Formula; Symmetry; Case; Theory; Remark; Surface formation energy [J/m^2]
indium gallium aluminum oxide (InGa2AlO6); R-3; (11-20) surface plane, 5.2 Å film; r2SCAN+D4; -; 1.5
TaCuZn2 intermetallic; P4mm; (110) surface plane, 5.9 Å film; HSE06; doubtful: it includes the strain energy of another functional's geometry; 1.8
Ba3In2O4S2; I4/mmm; (101) surface, 8.4 Å film; r2SCAN+D3(BJ)-ATM; -; 0.9
Mg6Y2Zr intermetallic; P6/mmm; (11-20) surface plane, 8.9 Å film; LDA; doubtful: it includes the strain energy of another functional's geometry; 1.0
Rh8Co intermetallic; I4/mmm; (001) surface plane, 3.7 Å film; PBEsol; not the ground state; 2.8
potassium palladium telluride (K2PdTe2); Immm; (100) surface plane, 12.0 Å film; HISS; doubtful: it includes the strain energy of another functional's geometry; 0.6
Ti2VMo2 intermetallic; R-3m; (0001) surface plane, 18.0 Å film; HSEsol; doubtful: it includes the strain energy of another functional's geometry; 2.7
HgGeSe; P3m1; (11-20) surface plane, 7.9 Å film; PBEsol; -; 0.3
Mg2Pd3Sn2 intermetallic; R3m; (11-20) surface plane, 6.7 Å film; HSE06; doubtful: it includes the strain energy of another functional's geometry; 1.0
CoNi2Si6; C2/m; (100) surface, 5.7 Å film; r2SCAN; -; 1.7
tantalum tungsten nitride (TaWN); P31m; (10-10) surface plane, 4.5 Å film; PBEsol; -; 2.8
Ca2Pt2In intermetallic; C2/c; (100) surface plane, 9.7 Å film; PBEsol; -; 1.1
Sc4Zn intermetallic; I4/mmm; (101) surface plane, 6.4 Å film; HSE06; doubtful: it includes the strain energy of another functional's geometry; 1.4
InAl4PSb4; I-4; (100) surface plane, 4.8 Å film; WC; doubtful: it includes the strain energy of another functional's geometry; 0.9
MgPtCuIn intermetallic; F-43m; (110) surface plane, 4.5 Å film; HSEsol; doubtful: it includes the strain energy of another functional's geometry; 1.1
Sc3NiGa3Ge2; P-62m; (10-10) surface, 17.2 Å film; PBEsol; -; 1.2
hafnium aluminum phosphide (Hf4AlP); P4/mcc; (101) surface plane, 6.1 Å film; HSE06; doubtful: it includes the strain energy of another functional's geometry; 2.1
Ni3GeSe4; I-42m; (100) surface plane, 5.4 Å film; r2SCAN; -; 0.5
ScNi2Zn intermetallic; P4/mmm; (110) surface plane, 11.0 Å film; PBEsol; -; 1.4
Ru2CoNi intermetallic; R-3m; (11-20) surface plane, 6.5 Å film; HSE06; doubtful: it includes the strain energy of another functional's geometry; 2.3
Au2Zn2Al intermetallic; Cmc21; (010) surface plane, 13.7 Å film; r2SCAN; -; 1.2
yttrium gallium nitride (Y4Ga2N); I4/mmm; (001) surface plane, 22.3 Å film; PBEsol; -; 0.8
YFeF6; Fm-3m; (001) surface, 8.2 Å film; r2SCAN+rVV10; -; 0.6
B5N4P; I-4; (100) surface plane, 12.1 Å film; LDA; doubtful: it includes the strain energy of another functional's geometry; 4.0
RhCo2; P4/nmm; (001) surface, 10.4 Å film; optPBE-vdW; doubtful: it includes the strain energy of another functional's geometry; 2.2
Ta8Nb3 intermetallic; C2/m; (110) surface plane, 13.3 Å film; PET-OMat-S (machine-learned potential); -; 2.4
Co2Pd3Ni4 intermetallic; C2/m; (001) surface plane, 16.5 Å film; EAM (force field); -; 1.8
silver tin selenide (Ag2SnSe3); Cmc21; (010) surface plane, 11.0 Å film; HSE06; -; 0.2
Sr2Cu2Zn intermetallic; Immm; (100) surface plane, 8.5 Å film; HISS; doubtful: it includes the strain energy of another functional's geometry; 0.7
sodium magnesium aluminum selenide (NaMg2AlSe4); I-42m; (100) surface plane, 15.7 Å film; r2SCAN+rVV10; doubtful: it includes the strain energy of another functional's geometry; 0.8
CaCuBi; Pnma; (010) surface, 6.9 Å film; PBEsol+D3(BJ); doubtful: it includes the strain energy of another functional's geometry; 1.3
AuInBi intermetallic; P63mc; (11-20) surface plane, 4.5 Å film; HSE06; doubtful: it includes the strain energy of another functional's geometry; 0.5